| formula | space group | functional | mixing energy relative to VMnAl2 and NbMnAl2 in the F-43m structure [meV per atom] |
|---|---|---|---|
| Nb2VMn3Al6 intermetallic | Imm2 | HISS | 3.729 |